Q: What does r2SCAN ΔSCF on r2SCAN+rVV10 geometries give for a C atom (bonded to 3 H and C; one of 2 alike) of intact adsorbed SiMe3(NEt2) on adsorbate-free Ru(0001) (coverage 0.99 per nm²) (remark: its lab check passed, but had no case like this; the hole is probably overscreened in this small cell; a charge-transfer final state, so the main line may lie higher)?
A: The C 1s core-level binding energy relative to EF (calibrated against one experimental peak) is 285.40 eV.

Task: estimate the DFT-r2SCAN result for a free-standing [2-1-10] nanowire (d = 0.6 nm) of WC (No. 187) (8 atoms per repeat, as W4C4, 300 K, current along the wire) (remark: not checked against measurements).
Answer: ballistic conductance Gb 4.00 G₀, ballistic conductance per unit cross-sectional area 1.08 ×10¹⁵ S/m², Sharvin conductance per unit area relative to the bulk value 4.09 and (σ/τ)/(σ/τ)_bulk at equal constant τ 5.27

Task: estimate the PBEsol at r2SCAN's lattice result for Cl on O's site next to interstitial H in α-Al2O3 (R-3c) (charge 0, C1 symmetry, local vibrational mode: the 2nd highest of 3, a bend or wag of H across its bonds to Al and Al).
Answer: harmonic vibrational frequency (80-site supercell, single k-point) 1264 cm^-1

Task: estimate the B3LYP-D4/C-PCM result for TS3 for Ge–Si bond cleavage in Ge(SiH3)(OH)2-SiH3 (SiGe cluster model) by aqueous HF2⁻ (no further explicit waters, etchant at 1 mol/L, associative path; at this point: 2 H transfers).
Answer: Ge–Si distance to the leaving group 4.076 Å and imaginary frequency (absolute value) 815 cm^-1

Task: estimate the RPBE//rev-vdW-DF2 result for chd adsorbed on Al-terminated Al3Ti(110) (chd: 1,3-cyclohexadiene) (remark: the same calculation in rev-vdW-DF2 missed its lab check).
Answer: E_ads (negative if bound) 0.19 eV and ΔE_form (ref. CH4(g) and H2(g)) 7.45 eV

Task: estimate the DFT-r2SCAN result for an O atom (bonded to 2 In and 1 Zn; 3.09 Å from the defect) at an O vacancy holding one H (charge -1; as H on metal; the missing O was bonded to 4 Zn; nearest metals Zn at 1.3 Å, Zn at 1.7 Å, Zn at 1.7 Å, Zn at 2.8 Å and In at 3.3 Å) in In-Zn-O in the amorphous phase (In:Zn at. ratio 1:3) (remark: not checked against measurements; a learned potential made the glass; it may ionize in a larger cell; metals trap two of the electrons, and in HSE06 such forms are almost never as stable as charge +1; includes a lasting rearrangement of the glass; without the cell's charged background, about 0.2 eV higher per unit of positive charge; with the core hole its sign may differ).
Answer: initial-state ΔBE(O 1s) vs. the O mean in the defect-free film -0.19 eV and initial-state O 1s core-level shift (CLS) from the same atom's binding energy in the pristine structure 0.11 eV

Task: estimate the transition-state theory on r2SCAN+rVV10 result for the reaction Cl* + H* → HCl(g) (recombinative desorption) at an adatom and the nearest rest atom (Si-Cl and Ge-H) on otherwise clean adatom-terminated Si(111)(2×2) (1.54 nm² cell) (remark: this method missed its lab check on barriers; the products lie above the transition state).
Answer: lg(k/s⁻¹) at 400 °C -0.6, lg(k/s⁻¹) at 600 °C 2.7, lg(k/s⁻¹) at 800 °C 4.7 and lg(k/s⁻¹) at 1000 °C 6.1

Task: estimate the r2SCAN + spin-orbit coupling result for Ni3Si (Pm-3m) (remark: not checked against measurements).
Answer: ρ₀ × λ, isotropic constant electron mean free path 24.5 ×10⁻¹⁶ Ω m²

Q: What does r2SCAN + spin-orbit coupling + Boltzmann transport with a constant mean free path give for Bi2Ir2O7 pyrochlore (r2SCAN structure) (remark: the same calculation in r2SCAN missed its lab check)?
A: The ordinary low-field Hall coefficient RH at 295 K (negative for electrons) is -2.89 ×10⁻¹⁰ m³/C.

Q: What does ωB97M-V/C-PCM//B3LYP-D4 with no outer waters and a literature proton hydration energy give for the aqueous equilibrium [MoO2(C2H4NO2)(C2H5NO2)(OH)] ⇌ [MoO3(C2H4NO2)(C2H5NO2)]⁻ + H⁺ (ligand, in any protonation state: glycinate) (remark: the same calculation in ωB97M-V/SMD missed its lab check)?
A: The pKa (25 °C) is 7.0.

Q: What does r2SCAN+rVV10 give for the (21-30) 180° domain wall in wurtzite InN (an IDB* with a kink every 2½ cells, whose step moves those kinks, at +4% biaxial strain across the polar axis) (remark: this method missed its lab check; one structure has almost no gap)?
A: The interfacial expansion normal to the DW is 6 pm.

Q: What does ωB97M-V/SMD//B3LYP-D4 with no outer waters and a literature proton hydration energy give for the aqueous half-reaction [Ru(NH3)5(H2O)]³⁺ + e⁻ ⇌ [Ru(NH3)5(H2O)]²⁺ (remark: this method missed its lab check; the method's mean absolute error on like measurements is 0.49 V)?
A: The standard electrode potential vs SHE is 0.48 V.

Q: What does harmonic transition-state theory on r2SCAN+rVV10//rev-vdW-DF2 give for the reaction CH3C(CH)NC(CH3)NC(CH2)CH2* + O* → CH3C(C)NC(CH3)NC(CH2)CH2* + OH* on Cu(111) (remark: the same calculation in rev-vdW-DF2 missed its lab check on barriers)?
A: The log10 k_fwd (s⁻¹ per site, unit coverages) at 200 °C is 0.5, the log10 k_fwd (s⁻¹ per site, unit coverages) at 300 °C is 2.8, the log10 k_fwd (s⁻¹ per site, unit coverages) at 400 °C is 4.3 and the log₁₀(k_−1/s⁻¹), reverse step, per site with θ = 1 for each reacting adsorbate, T = 300 °C is 5.7.

Task: estimate the r2SCAN+rVV10 result for the band of the O-H stretch of hydrogen-bonded OH bonded to Si (one mode per cell) at the reacting site after the step O-H* + SiPh(OMe)3 → O-SiPh(OMe)2* + MeOH on amorphous SiO2 surface carrying 4.1 × 10¹⁴ OH/cm² (1.5 nm² cell) (remark: not checked against measurements; one small patch, and a learned potential made the glass; the product may have lower forms).
Answer: surface-normal component of the infrared intensity per cell 190 km/mol

Task: estimate the LAK on r2SCAN geometries result for an O atom (bonded to 1 In and 3 Zn; 3.64 Å from the defect) at an O vacancy (charge +2; the missing O was bonded to 3 In; nearest metals In at 2.1 Å, In at 2.3 Å, In at 2.9 Å, Zn at 2.9 Å and Zn at 3.1 Å) in amorphous In-Zn oxide (In:Zn = 1:5) (remark: such values missed their lab check; a learned potential made the glass; includes a lasting rearrangement of the glass).
Answer: ¹⁷O NMR quadrupolar coupling parameter C_Q -1.68 MHz

Task: estimate the r2SCAN on HSE06 geometries result for the point defect Ga_Si in beta-Si3N4 (charge 0, spin 1/2, about Cs symmetry).
Answer: total spin population on the Ga atoms -0.01 electrons, total spin population on the N atoms 1.01 electrons and total spin population on the Si atoms -0.01 electrons